{"formula": "monoclinic As2KPt2", "sg": "C2/m", "xc": "r2SCAN+rVV10", "net magnetic moment [μB/atom]": 0.0}
{"formula": "tetragonal AgBa2Bi3", "sg": "I4mm", "xc": "a learned potential, which relaxed it where DFT didn't", "volume, as a learned potential alone relaxes it [Å³ per atom]": 34.08, "formation energy, as a learned potential alone relaxes it [eV per atom]": -0.699, "energy above rivals, as a learned potential alone relaxes it [meV per atom]": 71}
{"formula": "MgCdCl4", "sg": "R-3m", "xc": "r²SCAN", "mean electron effective mass [m_e]": 0.56}
{"formula": "Ca2BCF3", "sg": "P4/mbm", "xc": "r2SCAN+rVV10", "formation energy [eV/atom]": -2.9}